First-principles data

When Sb4Se3 in R-3m, no. 166 (+2% [1-100] uniaxial strain, lateral dimensions fixed) is calculated with HSE06+D3(BJ), the E_strain is 3.454 meV atom⁻¹ and the uniaxial stress (tension positive) is 2.044 GPa.